DFT results

Q: What does DFT (r2SCAN) give for BeCuSi$_3$ [Pmm2, orthorhombic] (spin polarization neglected)?
A: The mass density is 3.28 g/cc, the cohesion energy is 4.32 eV atom⁻¹ and the total density of states (TDOS) at E$_F$ is 0.096 per eV per atom.

Q: What does HSEsol give for MgZnO2 [P-4m2]?
A: The volume per atom is 11.6 Å^3/atom.

Q: What does DFT (r2SCAN) give for neodymium metaborate [Pbcn, orthorhombic] (window: 1350 1650)?
A: The frequency of the most intense IR-active phonon from 1350 to 1650 cm⁻¹ is 1377 cm-1, the I$_{IR}$ of the most intense line in the range 1350–1650 cm⁻¹ is 2742 km/mol per formula unit, the volume-normalized sum of IR mode intensities from 1350 to 1650 cm⁻¹ is 36.61 km/mol per Å³, the strength of the most intense infrared absorption line from 1350 to 1650 cm⁻¹, normalised to the whole-spectrum total is 28 % and the highest Γ-point phonon frequency without LO–TO splitting is 1605 cm-1.

Task: estimate the r²SCAN+rVV10, from the optical spectrum result for TaAs$_4$ [C2/c, monoclinic].
Answer: Drude plasma frequency 3.78 eV